Within r²SCAN+rVV10, Tl2Ge3S4 (P-3m1) (orbitals: Ge S Tl) is found to have a Tl p-orbital character of the CBM in the freestanding monolayer of 52 %.